r2SCAN gives Hg15Cd16CoO16Se16 [P1, #1] a density of 7.78 g/cc, an E_compound − E_competing phases of 139 meV/atom and a crystal binding energy relative to isolated atoms of 2.43 eV/atom.